Computed values

[r2SCAN] PtCuSi (space group F-43m): colour CIELAB (L*) = 91, colour CIELAB (a*) = 2, colour CIELAB (b*) = 18, colour CIELAB (C*) = 18